Simulation summary

Formula  Case  Method  Remark  Result
GB diffusion of P in the Σ5 (210)[001] symmetric tilt GB of fcc Rh  -  PBEsol  the same calculation in r2SCAN missed its lab check  ΔE for moving the solute from its most stable bulk Rh site to the segregation site (negative = downhill) -1.89 eV
Ru(CO)4 adsorbed on Ru(0001) precovered with 7.9 NH per nm²  1.02 nm² cell  rev-vdW-DF2  this method missed its lab check on clean surfaces; a ligand is bound by another atom than usual; the layer rearranges into a higher form than its reference, and a lower one may exist; an adsorbed state may be short-lived; it may split as it lands  change in adsorbate binding energy from the clean surface (positive = weakened, negative = strengthened) 0.66 eV
4H-SiC with SiO2 films on its polar faces  Si atom (bonded to 3 C at 1.86 to 1.97 Å; 1.9 Å from the defect's centre; 6.4 Å into the 4H-SiC from the interface at the C face (000-1) of 4H-SiC) at a C vacancy (charge 0; 6.4 Å into the 4H-SiC from the interface at the Si face (0001) of 4H-SiC) in a stack  HSE06 ΔSCF  atoms' shifts narrowly missed their lab check; one small model of the interface; the frozen core made Si's shifts 12% too large in test molecules  Si 2p binding energy shift with respect to the average in the interior of defect-free 4H-SiC -0.43 eV
aqueous equilibrium [Cu(H2PO4)2(H2O)4] + H2PO4⁻ ⇌ [Cu(H2PO4)3(H2O)2]⁻ + 2 H2O  ligand, in any protonation state: phosphate  PBE0-D3(BJ)/SMD//B3LYP-D4 with no outer waters  the same calculation in ωB97M-V/SMD missed its lab check; the method's mean absolute error on like measurements is 10.0 log units  binding constant expressed as log10 K at 25 °C 7.6